Simulation summary

According to PBE+D3(BJ), ordered Cd0.75Hg0.25Te [#215] has a HgTe–CdTe mixing energy (F-43m endmembers as reference) of -0.486 meV per atom.